r2SCAN+rVV10 run on delafossite PtCoO2(01-12) on cubic Fe3O4(100) finished: work per unit area to separate the interface into two free surfaces = 2.29 J/m^2, minimum atom–atom distance between film and substrate = 2.00 angstrom, Φ(PtCoO2) − Φ(Fe3O4) = 1.33 eV
r2SCAN+rVV10 run on Hf(0001) on N-ended MoN(11−20) (δ-MoN structure) (remark: this method failed its lab check) finished: reversible work per unit area to separate the interface into two free surfaces = 5.02 J/m^2, work of adhesion (limited to the metal's work of cohesion) = 4.33 J/m^2, contact angle = 0 deg
r2SCAN+rVV10 run on orthorhombic YCuS2(101) on hexagonal CdSe(11-20) finished: work per unit area to separate the interface into two free surfaces = 0.44 J/m^2, minimum atom–atom distance between film and substrate = 2.43 angstrom, interfacial dipole shift = 0.05 eV
r2SCAN+rVV10 run on rhombohedral InF3(10-14) on zinc-blende ZnTe(110) finished: work per unit area to separate the interface into two free surfaces = 0.80 J/m^2, minimum atom–atom distance between film and substrate = 2.01 angstrom, interfacial dipole shift = 1.21 eV
r2SCAN+rVV10 run on cubic Ca(110) on monoclinic ScAl3N4(010) [wurtzite (11-20)] (remark: this method failed a lab check: work of separation) finished: work per unit area to separate the interface into two free surfaces = 1.49 J/m^2
r2SCAN+rVV10 run on C15 MgCu2(111) on fluorite-type NiSi2(111) finished: work per unit area to separate the interface into two free surfaces = 2.69 J/m^2, minimum atom–atom distance between film and substrate = 2.22 angstrom, Φ(MgCu2) − Φ(NiSi2) = -0.17 eV
r2SCAN+rVV10 run on I4/m Ti4O5(001) on I4/mmm Ca4Bi2O(001) (remark: this method failed a lab check: work of separation) finished: work per unit area to separate the interface into two free surfaces = 1.36 J/m^2
r2SCAN+rVV10 run on monoclinic ZrTe3(10-1) on orthorhombic P(010) (remark: this method failed a lab check: work of separation) finished: work per unit area to separate the interface into two free surfaces = 0.36 J/m^2
r2SCAN+rVV10 run on rhombohedral Y2C(0001) on cubic HoTl(111) finished: work per unit area to separate the interface into two free surfaces = 1.99 J/m^2, minimum atom–atom distance between film and substrate = 3.00 angstrom, Φ(Y2C) − Φ(HoTl) = -0.08 eV
r2SCAN+rVV10 run on Tl(0001) deposited on polar orthorhombic hafnia-structured HfO2(110) (remark: this method failed a lab check: a work of adhesion's change between two substrates) finished: reversible work per unit area to separate the interface into two free surfaces = 0.80 J/m^2, work of adhesion (limited to the metal's work of cohesion) = 0.80 J/m^2, contact angle = 45 deg
r2SCAN+rVV10 run on Cc Cu2SiS3(010) on R-3m GeSb2Te4(0001) finished: work per unit area to separate the interface into two free surfaces = 0.25 J/m^2, minimum atom–atom distance between film and substrate = 2.72 angstrom, interfacial dipole shift = 0.68 eV
r2SCAN+rVV10 run on cubic TiRu(110) on tetragonal AlInAs2(100) [zincblende (110)] (remark: this method failed a lab check: work of separation) finished: work per unit area to separate the interface into two free surfaces = 2.72 J/m^2